Task: estimate the PBE+U result for monoclinic FeMn3Li4As4O16 (space group Pm) (remark: not the ground state; doubtful: it includes the strain energy of another functional's geometry).
Answer: ΔE_mix vs. Pnma LiMnAsO4 and Pnma LiFeAsO4 0.532 meV atom⁻¹

Task: estimate the WC result for monoclinic Fe3MnLi4As4O16 (space group Pm) (remark: not the ground state; doubtful: it includes the strain energy of another functional's geometry).
Answer: ΔE_mix vs. Pnma LiMnAsO4 and Pnma LiFeAsO4 1.615 meV atom⁻¹